We ran HISS on an O vacancy near the interface of monoclinic HfO2(001) on amorphous SiO2 (3.4 Å into the monoclinic HfO2 from interface 1, at a site bonded to 3 Hf) (remark: one site in one model; the same calculation in HSE06 missed its lab check) and found that its defect level (0/-2) measured from the valence band edge of monoclinic HfO$_{2}$ is 6.05 eV.